{"compound": "strontium zirconium oxide Sr₂ZrO₄", "space_group": "Pbam", "method": "r2SCAN", "static dielectric constant": 25.8}
{"compound": "magnesium tungsten fluoride MgWF₆", "space_group": "R-3", "method": "r2SCAN+U and HSE06", "static dielectric constant": 5.0}
{"compound": "Ba₂YbSbO₆", "space_group": "Fm-3m", "method": "r2SCAN and PBEsol+U", "static dielectric constant": 21.0}
{"compound": "brownmillerite Sr₂Fe₂O₅", "space_group": "Pbcm", "method": "r2SCAN+U and HSE06", "static dielectric constant": 18.3}
{"compound": "Sr₂GaGeN", "space_group": "P2₁/m", "method": "r2SCAN", "static dielectric constant": 21.3}
{"compound": "Ba3ScIrO6", "space_group": "R-3c", "method": "r2SCAN", "static dielectric constant": 15.2}
{"compound": "K₃(CO₃)F", "space_group": "R-3c", "method": "r2SCAN", "static dielectric constant": 6.2}
{"compound": "α-LaS2", "space_group": "P21/c", "method": "r2SCAN", "static dielectric constant": 19.0}
{"compound": "SmTiO₃Cl", "space_group": "C2/m", "method": "r2SCAN", "static dielectric constant": 36.5}
{"compound": "Pr₂Fe₂O₃S₂", "space_group": "I4/mmm", "method": "r2SCAN and HSE06", "static dielectric constant": 24.1}
{"compound": "calcium indium gallium sulfide Ca₂InGaS₅", "space_group": "Cmc2₁", "method": "r2SCAN", "static dielectric constant": 16.8}
{"compound": "SrLaCuTeS₂", "space_group": "Cmcm", "method": "r2SCAN and r2SCAN+rVV10", "static dielectric constant": 12.8}